| formula | space group | system | method | atomic volume [Å^3/atom] |
|---|---|---|---|---|
| Cd4Zn2S3Te3 | Cm | -0.5% biaxial strain in the (001) plane | PBEsol | 26.7 |
| monoclinic InSb3S2Te4 | Pm, no. 6 | -2% (001) biaxial strain | rev-vdW-DF2 | 29.4 |
| Rb3NbO4 | I-42m | +4.5% biaxial strain in the (100) plane | HSE06 | 25.4 |
| Cd2Pb | Fm-3m | - | PBEsol | 27.9 |